crystal & symmetry & case & functional & E$_{vac}$ − E$_{VBM}$ [eV] \\
\hline
AlBP2 & P3m1 & (11-20) surface, 7.0 Å film & PBE & 5.23 \\